When the (010) facet of aluminium orthovanadate [P1̄, no. 2] (O termination above AlVO (out of Al₂VO₂), O and O, from the bulk band edges) is calculated with r²SCAN, the conduction band minimum below the vacuum level is 4.40 eV.